Simulation summary

At the PBEsol level, Sc2InAl3Sb6 (Pm) shows an average DOS within approximately ±0.4 eV of the Fermi level of 0.430 states/eV per atom.

At the PBEsol level, Cr4AlInB4 (C2/m) shows an average DOS within approximately ±0.4 eV of the Fermi level of 0.642 states/eV per atom, a Hill shear modulus of 134.9 GPa, a Young's modulus E in the Hill approximation of 336.0 GPa, a maximum phonon frequency at Γ (simulation cell) of 898.6 cm-1, a mixing enthalpy with respect to Cmmm Cr2AlB2 and Cmmm Cr2InB2 of 35.36 meV per atom and an isotropic Poisson ratio (VRH) of 0.246.

At the OFR2 level, In2AlGa3P4Sb2 (Cm) shows an average DOS within approximately ±0.4 eV of the Fermi level of 0.058 states/eV per atom.

At the r²SCAN level, HfZrMoN3 (P-6m2) shows an average DOS within approximately ±0.4 eV of the Fermi level of 0.528 states/eV per atom.

At the HISS level, CoNi3Si8 (Pm-3m) (-2.25% uniaxial strain along [110]) shows an average DOS within approximately ±0.4 eV of the Fermi level of 0.093 states/eV per atom.

According to PBEsol, ε-Fe has an average DOS within approximately ±0.4 eV of the Fermi level of 1.254 states/eV per atom and a maximum phonon frequency at Γ (simulation cell) of 347.6 cm-1.

According to PBEsol, VTaC2 (P4mm) has an average DOS within approximately ±0.4 eV of the Fermi level of 0.468 states/eV per atom, a Hill shear modulus of 215.8 GPa, a Young's modulus E in the Hill approximation of 529.3 GPa, an elastic constant C11 of 620.5 GPa, an elastic constant C12 of 242.0 GPa and an elastic constant C13 of 136.1 GPa.

According to WC, HfMoGe (Pnma) (+4.5% biaxial strain in the (100) plane) has an average DOS within approximately ±0.4 eV of the Fermi level of 0.528 states/eV per atom.

According to r2SCAN+D3(BJ), V3Zn6Al2Ga (C2/m) (at 6 GPa) has an average DOS within approximately ±0.4 eV of the Fermi level of 0.308 states/eV per atom.

At the r2SCAN+rVV10 level, La2AgF8 (C2/m) shows an average DOS within approximately ±0.4 eV of the Fermi level of 0.248 states/eV per atom.

According to r²SCAN, antiperovskite La3AlC has an average DOS within approximately ±0.4 eV of the Fermi level of 0.690 states/eV per atom and a maximum phonon frequency at Γ (simulation cell) of 393.9 cm-1.

At the LDA level, WTiMo2Te8 (Pmm2) (at 0.5 GPa) shows an average DOS within approximately ±0.4 eV of the Fermi level of 0.477 states/eV per atom.

According to HSE06, IrCo (Fddd) has an average DOS within approximately ±0.4 eV of the Fermi level of 0.504 states/eV per atom, a spin polarization near the Fermi level of 22.30 % and a largest local spin magnetic moment μ_spin of 2.228 μ_B.

At the r2SCAN+SOC level, ZrSi2 (P2_1/m) shows an average DOS within approximately ±0.4 eV of the Fermi level of 0.269 states/eV per atom.

At the r²SCAN level, TaV2N3 (P6_3mc) shows an average DOS within approximately ±0.4 eV of the Fermi level of 0.522 states/eV per atom.

At the r2SCAN+SOC level, GeSn10C (P3m1) shows an average DOS within approximately ±0.4 eV of the Fermi level of 0.161 states/eV per atom.